{"formula": "Pt-Ag-Zn compound Pt4AgZn5", "sg": "P4/mmm", "xc": "r²SCAN+SOC", "remark": "doubtful: it includes the strain energy of another functional's geometry", "heat of formation [eV/atom]": -0.5}
{"formula": "Ta-Ni-Ga compound TaNiGa", "sg": "P-6m2", "xc": "PET-OMat-S (machine-learned potential)", "heat of formation [eV/atom]": -0.3}
{"formula": "Ba6Au3SbAs2", "sg": "Immm", "xc": "DFT (r2SCAN)", "heat of formation [eV/atom]": -1.1}
{"formula": "Ag2InBS4", "sg": "I-4", "xc": "SevenNet-l3i5 (machine-learned potential)", "heat of formation [eV/atom]": -0.3}
{"formula": "copper tantalum vanadium telluride Cu6TaVTe8", "sg": "P-4m2", "xc": "DFT-PBEsol", "heat of formation [eV/atom]": -0.2}
{"formula": "BaSr2TeS2", "sg": "Cc", "xc": "MACE-MPA-0 (machine-learned potential)", "heat of formation [eV/atom]": -2.0}
{"formula": "VPt8", "sg": "I4/mmm", "xc": "AM05", "remark": "doubtful: it includes the strain energy of another functional's geometry", "heat of formation [eV/atom]": -0.3}
{"formula": "Hf5ScRu4Ga2", "sg": "I4/mmm", "xc": "DFT (r2SCAN)", "heat of formation [eV/atom]": -0.7}
{"formula": "MnNiSe2S2", "sg": "Cm", "xc": "PET-OMat-S (machine-learned potential)", "remark": "doubtful: it includes the strain energy of another functional's geometry", "heat of formation [eV/atom]": -0.4}
{"formula": "Re2STe3", "sg": "P-1", "xc": "PET-OMAD-S+D3(BJ) (machine-learned potential)", "heat of formation [eV/atom]": -0.2}
{"formula": "Ba2CaS3", "sg": "Immm", "xc": "DFT (r2SCAN)", "heat of formation [eV/atom]": -2.4}
{"formula": "Ba-Mg-Ag-Au compound BaMg6Ag3Au", "sg": "P-6m2", "xc": "PET-OMAD-S (machine-learned potential)", "heat of formation [eV/atom]": -0.3}
{"formula": "W-Pt-Zn compound WPt5Zn4", "sg": "P4/mmm", "xc": "PET-OMAD-S (machine-learned potential)", "heat of formation [eV/atom]": -0.5}
{"formula": "Sn4Cd4S4TeSe3", "sg": "Fmm2", "xc": "DFT (r2SCAN)", "heat of formation [eV/atom]": -0.5}
{"formula": "strontium copper iron fluoride SrCuFe2F8", "sg": "Cmmm", "xc": "DFT-PBEsol", "heat of formation [eV/atom]": -2.3}
{"formula": "YScCu", "sg": "I4mm", "xc": "OFR2", "remark": "doubtful: it includes the strain energy of another functional's geometry", "heat of formation [eV/atom]": -0.1}
{"formula": "osmium aluminum boride OsAl2B2", "sg": "P4/mbm", "xc": "hybrid DFT (HSE06)", "remark": "doubtful: it includes the strain energy of another functional's geometry", "heat of formation [eV/atom]": -0.3}
{"formula": "Ti-Cu-Al compound Ti2CuAl4", "sg": "R3m", "xc": "WC", "remark": "doubtful: it includes the strain energy of another functional's geometry", "heat of formation [eV/atom]": -0.1}
{"formula": "strontium magnesium zinc germanide SrMgZnGe2", "sg": "I-4m2", "xc": "hybrid DFT (HSE06)", "remark": "doubtful: it includes the strain energy of another functional's geometry", "heat of formation [eV/atom]": -0.4}
{"formula": "Ba-Ag-Sn compound BaAgSn", "sg": "P2_13", "xc": "SevenNet-0 (machine-learned potential)", "heat of formation [eV/atom]": -0.5}
{"formula": "Sn2Si5C", "sg": "Cm", "xc": "hybrid DFT (HSE06)", "remark": "doubtful: it includes the strain energy of another functional's geometry", "heat of formation [eV/atom]": 0.2}
{"formula": "CrCoP", "sg": "Pnma", "xc": "DFT-PBEsol", "heat of formation [eV/atom]": -0.7}
{"formula": "HfSn4S2Se8", "sg": "P3m1", "xc": "r²SCAN+D3(BJ)", "heat of formation [eV/atom]": -0.7}
{"formula": "FePd4", "sg": "I4/m", "xc": "DFT (r2SCAN)", "heat of formation [eV/atom]": -0.1}